First-principles data

| crystal | symmetry | method | remark | enthalpy of mixing ΔH_mix from the P4/mmm end members NaAgSc2Te4 and NaAgSc2Se4 [meV atom⁻¹] |
|---|---|---|---|---|
| NaAgSc2Te3Se | P4/mmm | PET-MAD-S 1.6 (machine-learned potential) | doubtful: the cell and its end members may not have kept one structure | 20.20 |
| NaAgSc2TeSe3 | Pmmm | PET-MAD-S 1.6 (machine-learned potential) | doubtful: the cell and its end members may not have kept one structure | 24.63 |